At the optB88-vdW level, Sr substituting for La in LaIr2Al3 (P6/mmm) (1 in 6) (remark: doubtful: it includes the strain energy of another functional's geometry) shows a substitution energy of 0.69 eV. According to DFT-PBEsol, Te substituting for Si in chalcopyrite MgSiAs2 (I-42d) (1 in 8) has a substitution energy of 2.12 eV. At the DFT-r2SCAN level, Br substituting for S (site 2 of 3) in PtTa2S6 (C2/m) (1 in 18) (remark: doubtful: it includes the strain energy of another functional's geometry) shows a substitution energy of 0.46 eV. At the DFT-PBEsol level, Ba-site Cs (next to 12 Ag and 6 Au) in orthorhombic Ba2Au5Ag5 (Pmmm) (1 in every 4 substituted) shows a substitution energy of 1.85 eV. According to BLYP, Te-site Bi (site 1 of 7) in trigonal Cd8SeTe7 (P3m1) (1 in every 21 substituted) (remark: doubtful: it includes the strain energy of another functional's geometry) has a substitution energy of 1.76 eV. At the PET-MAD-S 1.6 (machine-learned potential) level, Nb-site Bi (site 2 of 2) in monoclinic Nb6C5 (1 in every 18 substituted) shows a substitution energy of 7.21 eV. According to SOGGA, N-site O (site 1 of 4) in orthorhombic Sc7AlN8 (Pmmm) (1 in every 16 substituted) has a substitution energy of -3.02 eV. At the DFT (LDA) level, As-site Si in hexagonal Sr5As3 (P6_3/mcm) (1 in every 12 substituted) (remark: doubtful: it includes the strain energy of another functional's geometry) shows a substitution energy of 1.98 eV. According to r²SCAN+D3(BJ)-ATM, Zn substituting for Ga (site 2 of 3) in Ga6AlSb7 (Imm2) (1 in 12) has a substitution energy of 0.47 eV. According to r²SCAN+SOC, Sn-site Ga in monoclinic Ca3Pd4Sn2 (C2/m) (1 in every 8 substituted) (remark: doubtful: it includes the strain energy of another functional's geometry) has a substitution energy of 0.10 eV. According to DFT-HSE06, Sc-site Ta in tetragonal ScAlGe (P4/nmm) (1 in every 8 substituted) has a substitution energy of 1.16 eV. At the SevenNet-0 (machine-learned potential) level, Al-site Si (site 2 of 3) in monoclinic In4Al3P3As4 (Cm) (1 in every 9 substituted) shows a substitution energy of 1.16 eV. At the PET-MAD-S 1.6 (machine-learned potential) level, Se-site Te in tetragonal LiInSe2 (lithium indium diselenide) (I4_1/amd) (1 in every 16 substituted) shows a substitution energy of 0.77 eV. According to DFT-r2SCAN, O-site Br in rhombohedral cadmium metastannate (1 in every 24 substituted) has a substitution energy of 3.80 eV. At the DFT (LDA) level, P substituting for Si (next to 2 Ge and 2 Si) in Sn5Ge3Si4 (Pm) (1 in 8) shows a substitution energy of 0.31 eV. According to r²SCAN+SOC, Nb-site Au (6-fold site) in tetragonal Nb3B2 (P4/mbm) (1 in every 18 substituted) (remark: doubtful: it includes the strain energy of another functional's geometry) has a substitution energy of 3.97 eV.